First-principles data

[DFT-LDA] CaAuIn (Pnma, orthorhombic), (100)-oriented surface, 14.6 Å film: average DOS within approximately ±0.2 eV of the Fermi level = 0.512 states/eV per atom
[DFT-LDA] TaNb2Al9 (C2/m), (100) surface, 4.3 Å film: average DOS within approximately ±0.2 eV of the Fermi level = 1.194 states/eV per atom
[MS1] Y2Sc2CSb2 (I4/mmm), (100) surface, 11.1 Å film: average DOS within approximately ±0.2 eV of the Fermi level = 0.826 states/eV per atom
[r2SCAN+SOC] Hf₄AlP (P4/mcc, tetragonal), (101)-oriented surface, 8.2 Å film: average DOS within approximately ±0.2 eV of the Fermi level = 0.729 states/eV per atom
[GGA-PBEsol] Rh₇In₃ (C2/m, monoclinic), (110)-oriented surface, 7.7 Å film: average DOS within approximately ±0.2 eV of the Fermi level = 1.209 states/eV per atom
[HISS+SOC] NiBi4 (P4/nbm), (100) surface, 6.5 Å film: average DOS within approximately ±0.2 eV of the Fermi level = 0.471 states/eV per atom
[r²SCAN] TaW₄Mo₄ (I4/mmm, tetragonal), (100)-oriented surface, 18.9 Å film: average DOS within approximately ±0.2 eV of the Fermi level = 0.657 states/eV per atom
[rev-vdW-DF2] SnSi₄C₃Ge₂ (Imm2, orthorhombic): average DOS within approximately ±0.2 eV of the Fermi level = 0.173 states/eV per atom
[r2SCAN+SOC] Ta₃Mo (P2₁/m, monoclinic), (100)-oriented surface, 10.6 Å film: average DOS within approximately ±0.2 eV of the Fermi level = 0.980 states/eV per atom
[r²SCAN] HfTiTa2Ge2 (I4mm), (100) surface, 3.8 Å film: average DOS within approximately ±0.2 eV of the Fermi level = 1.262 states/eV per atom
[r²SCAN] NbWO4 (I41md), (110) surface, 4.9 Å film: average DOS within approximately ±0.2 eV of the Fermi level = 0.139 states/eV per atom
[DFT-LDA] CuZn₃Ga (Cmcm, orthorhombic), (110)-oriented surface, 8.1 Å film: average DOS within approximately ±0.2 eV of the Fermi level = 0.330 states/eV per atom
[MS-B86bl] Hf2Zr2C3 (P-1), (001) surface, 16.8 Å film: average DOS within approximately ±0.2 eV of the Fermi level = 0.511 states/eV per atom
[HSE] Ru₂CoNi₂Al₃ (R3m, rhombohedral), (112̄0)-oriented surface, 10.2 Å film (remark: doubtful: the cells may be in different spin or electronic states, so their differences needn't come from the stated change): average DOS within approximately ±0.2 eV of the Fermi level = 0.211 states/eV per atom, electron spin polarization in an energy window around EF = 23.45 %
[DFT-LDA] Pd₃AuIn (Cmcm, orthorhombic), (100)-oriented surface, 9.2 Å film: average DOS within approximately ±0.2 eV of the Fermi level = 0.546 states/eV per atom
[GGA-PBEsol] Pd6AuZn2, (010) film, about 11 Å thick ({001} on the underlying tetragonal axes), with Pt for the outermost Pd: average DOS within approximately ±0.2 eV of the Fermi level = 0.771 states/eV per atom
[GGA-PBEsol] BaNiCu₂ (R3m, rhombohedral), (112̄0)-oriented surface, 6.3 Å film: average DOS within approximately ±0.2 eV of the Fermi level = 0.602 states/eV per atom
[optPBE-vdW] TaNb₂W₃ (P4/mmm, tetragonal), (110)-oriented surface, 6.8 Å film: average DOS within approximately ±0.2 eV of the Fermi level = 0.979 states/eV per atom
[HSE] Pt₄Pd₃ (Immm, orthorhombic), (010)-oriented surface, 9.8 Å film: average DOS within approximately ±0.2 eV of the Fermi level = 1.082 states/eV per atom
[GGA-PBEsol] Pt₄Ni₅, film, in (100) orientation,, about 8 Å thick ({110} on the underlying cubic axes), with Cu for the outermost Ni: average DOS within approximately ±0.2 eV of the Fermi level = 1.483 states/eV per atom, electron spin polarization in an energy window around EF = -36.09 %, largest on-site spin moment = 0.580 Bohr magnetons
[rev-vdW-DF2] SrAu₂Al₂ (I4/mmm, tetragonal), (100)-oriented surface, 6.5 Å film: average DOS within approximately ±0.2 eV of the Fermi level = 0.510 states/eV per atom
[HSE] V3W3Cr2 (Immm), (010) surface, 8.5 Å film (remark: doubtful): average DOS within approximately ±0.2 eV of the Fermi level = 0.529 states/eV per atom
[HSE] Mg2PtPd3 (Cmmm), (010) surface, 18.2 Å film: average DOS within approximately ±0.2 eV of the Fermi level = 0.296 states/eV per atom
[HSE] WRh₂Co, film, in (100) orientation,, about 8 Å thick ({0001} on the underlying hexagonal axes), with Cu for the outermost Co (remark: doubtful: a missing or small moment may come from starting with too little spin, or none): average DOS within approximately ±0.2 eV of the Fermi level = 0.403 states/eV per atom